DFT results

Gd-substituted polar orthorhombic Hf₀.₅Zr₀.₅O₂ with Gd on 6.25% of cation sites and 1.56% of the O sites vacant to compensate it, lattice-matched to the polar phase's (001) plane under -1% biaxial strain, own minimum-energy orientation, cation disorder from a single Hf₁₅Zr₁₅Gd₂O₆₃ SQS by r²SCAN+rVV10 (remark: not checked against measurements) → energy relative to the polar orthorhombic Pca2_1 film 0.0 meV per formula unit
antipolar orthorhombic (Pbca) ZrO2 with Mg on 3.12% of the cation sites and compensating vacancies on 1.56% of the O sites, clamped to the polar phase's (111) plane at +3% biaxial strain, in its own lowest orientation, one quasi-random Zr31MgO63 cell by r²SCAN (remark: not checked against measurements; the polar phase is strongly distorted) → energy relative to the polar orthorhombic Pca2_1 film 17.0 meV per formula unit
barium-doped ZrO₂, antipolar orthorhombic phase (Pbca), 3.12% of cation sites doped, 1.56% of oxygen sites vacant as compensation, lattice-matched to the polar phase's (001) plane under +2% biaxial strain, own minimum-energy orientation, cation disorder from a single Zr₃₁BaO₆₃ SQS by r²SCAN (remark: not checked against measurements) → energy relative to the polar orthorhombic Pca2_1 film -20.7 meV per formula unit
polar orthorhombic (Pca21) HfO2, clamped to the polar phase's (001) plane at -1% biaxial strain, in its own lowest orientation by GGA-PBEsol (remark: not checked against measurements) → energy relative to the polar orthorhombic Pca2_1 film 0.0 meV per formula unit
polar orthorhombic Hf₀.₅Zr₀.₅O₂ (space group 29) with a cation-site Ti fraction of 6.25%, lattice-matched to the polar phase's (001) plane under -3% biaxial strain, own minimum-energy orientation, cation disorder from a single Hf₁₅Zr₁₅Ti₂O₆₄ SQS by LDA (remark: not checked against measurements) → energy relative to the polar orthorhombic Pca2_1 film -64.0 meV per formula unit
tetragonal (P42/nmc) Hf₀.₅Zr₀.₅O₂:La with La at a cation-site fraction of 6.25% and compensating V_O at an O-site fraction of 1.56%, lattice-matched to the polar phase's (001) plane under -1% biaxial strain, own minimum-energy orientation, cation disorder from a single Hf₁₅Zr₁₅La₂O₆₃ SQS by r²SCAN+rVV10 (remark: this method missed its lab check) → energy relative to the polar orthorhombic Pca2_1 film 22.4 meV per formula unit
Ce-substituted Hf₀.₅Zr₀.₅O₂ with the tetragonal P42/nmc structure and an Ce cation fraction of 6.25%, lattice-matched to the polar phase's (111) plane under +2% biaxial strain, own minimum-energy orientation, cation disorder from a single Hf₁₅Zr₁₅Ce₂O₆₄ SQS by GGA-PBEsol (remark: the same calculation in r2SCAN+rVV10 missed its lab check; the tetragonal cell is distorted, and is tetragonal only on average) → energy relative to the polar orthorhombic Pca2_1 film 17.0 meV per formula unit
Ga-substituted polar orthorhombic Hf₀.₅Zr₀.₅O₂ with Ga on 6.25% of cation sites and 1.56% of the O sites vacant to compensate it, lattice-matched to the polar phase's (111) plane under +1% biaxial strain, own minimum-energy orientation, cation disorder from a single Hf₁₅Zr₁₅Ga₂O₆₃ SQS by HSE06 on r²SCAN+rVV10 geometries (remark: not checked against measurements) → energy relative to the polar orthorhombic Pca2_1 film 0.0 meV per formula unit
tetragonal (P42/nmc) ZrO₂:Al with Al at a cation-site fraction of 6.25% and compensating V_O at an O-site fraction of 1.56%, lattice-matched to the polar phase's (111) plane under +1% biaxial strain, own minimum-energy orientation, cation disorder from a single Zr₃₀Al₂O₆₃ SQS by r²SCAN (remark: the same calculation in r2SCAN+rVV10 missed its lab check) → energy relative to the polar orthorhombic Pca2_1 film 6.7 meV per formula unit
scandium-doped Hf₀.₅Zr₀.₅O₂, antipolar orthorhombic phase (Pbca), 6.25% of cation sites doped, 1.56% of oxygen sites vacant as compensation, lattice-matched to the polar phase's (111) plane under +2% biaxial strain, own minimum-energy orientation, cation disorder from a single Hf₁₅Zr₁₅Sc₂O₆₃ SQS by GGA-PBEsol (remark: not checked against measurements) → energy relative to the polar orthorhombic Pca2_1 film -4.8 meV per formula unit
antipolar orthorhombic Pbca ZrO₂ with a cerium cation fraction of 6.25%, lattice-matched to the polar phase's (001) plane under -3% biaxial strain, own minimum-energy orientation, cation disorder from a single Zr₃₀Ce₂O₆₄ SQS by LDA (remark: not checked against measurements) → energy relative to the polar orthorhombic Pca2_1 film -82.2 meV per formula unit
polar orthorhombic Hf₀.₅Zr₀.₅O₂ (space group 29) with a cation-site Ge fraction of 6.25%, lattice-matched to the polar phase's (111) plane under +2% biaxial strain, own minimum-energy orientation, cation disorder from a single Hf₁₅Zr₁₅Ge₂O₆₄ SQS by r²SCAN+rVV10 (remark: not checked against measurements) → energy relative to the polar orthorhombic Pca2_1 film 0.0 meV per formula unit
tetragonal (P42/nmc) HfO2 with Al on 6.25% of the cation sites and compensating vacancies on 1.56% of the O sites, clamped to the polar phase's (111) plane at +2% biaxial strain, in its own lowest orientation, one quasi-random Hf30Al2O63 cell by HSE06 on r²SCAN+rVV10 geometries (remark: the same calculation in r2SCAN+rVV10 missed its lab check; the tetragonal cell is distorted, and is tetragonal only on average) → energy relative to the polar orthorhombic Pca2_1 film 22.2 meV per formula unit
Mg-substituted polar orthorhombic HfO₂ with Mg on 3.12% of cation sites and 1.56% of the O sites vacant to compensate it, lattice-matched to the polar phase's (111) plane under +1% biaxial strain, own minimum-energy orientation, cation disorder from a single Hf₃₁MgO₆₃ SQS by HSE06 on r²SCAN+rVV10 geometries (remark: not checked against measurements) → energy relative to the polar orthorhombic Pca2_1 film 0.0 meV per formula unit
antipolar orthorhombic Pbca ZrO₂, in-plane cell vectors of the polar phase's (111) plane scaled by +1% biaxial strain, own orientation of lowest energy by r²SCAN+rVV10 (remark: not checked against measurements) → energy relative to the polar orthorhombic Pca2_1 film -8.4 meV per formula unit
monoclinic P21/c HfO₂ with uncompensated V_O on 1.56% of the O sites, Hf₃₂O₆₃ cell, energetically most favorable orientation of this phase when held to the polar phase's (001) plane at +2% equibiaxial strain by HSE06 on r²SCAN+rVV10 geometries (remark: not checked against measurements) → energy relative to the polar orthorhombic Pca2_1 film -89.2 meV per formula unit